GaAl$_{3}$N$_{2}$P$_{2}$ (space group Pm) by TASK -> electron band mass 0.34 m0
ZnAlPSe (space group R3m) by PBEsol -> direction-averaged hole mass m$_{h}$ (harmonic mean) 0.295 m0, Voigt–Reuss–Hill shear modulus 37.45 GPa, polycrystalline Young's modulus (Hill) 96.58 GPa, stiffness matrix element C11 134.3 GPa, stiffness matrix element C12 51.46 GPa
GaNbO$_{4}$ (space group I4$_{1}$md) by PBEsol -> polarization-averaged long-wavelength refractive index 2.399
fcc Ir (space group Fm$\bar{3}$m), +1.6% biaxial strain in the (111) plane by r2SCAN -> phonon-limited basal-plane resistivity at 300 K 5.475 uOhm cm, phonon contribution to the c-axis resistivity at 300 K 5.526 uOhm cm, electron-phonon coupling constant λ 0.475, conduction-electron mean free path at 300 K 7.421 nm [experiment: unstrained Ir (Fm-3m): resistivity 5.3 μΩ cm (298 K, near room temperature), resistivity 5.3 μΩ cm (293 K), electron–phonon coupling constant 0.34 (by McMillan's formula, from Tc and Debye temperature with mu* = 0.13)]